First-principles data

With DFT (LDA), we obtain for YSc2H3I6 (Cm) (remark: doubtful: it includes the strain energy of another functional's geometry) an energy of mixing from ScHI2 and YHI2 in the R3m structure of 7.523 meV/atom.